[r2SCAN+rVV10] VPt2S4Te2 [C2/m]: net magnetization = 0.16 μB per atom
[HSE06] CuGe2O5 [P-1, No. 2], lattice fixed to that of CdGe2O5: net magnetization = 0.12 μB per atom